With rev-vdW-DF2, we obtain for Ta(HBr)N/ε-TaN(10-11) (N-terminated surface) a shortest bond from adsorbate Ta to surface N of 2.17 Å, a shortest bond from adsorbate Ta to surface Ta of 2.67 Å, a shortest bond from adsorbate N to surface Ta of 2.07 Å, a Ta-Br bond length within the adsorbate of 2.81 Å, a Br-H bond length within the adsorbate of 1.46 Å and a Ta-N bond length within the adsorbate of 1.89 Å.